First-principles data

Formula, Space group, System, Functional, Result
Co4Ni3, "I4/mmm, #139", -, r2SCAN meta-GGA, "maximum magnetic moment on an individual atom 2.00 Bohr magnetons; magnetic polarization J 1.49 T; absolute spin polarisation at the Fermi level 61 %; lowest energy among non-FM spin configurations, referenced to FM 50 meV per magnetic atom"
Sc2Ni3IrSi4, P4mm, (112) surface, r2SCAN meta-GGA, E_ad of F using r²SCAN -1.592 eV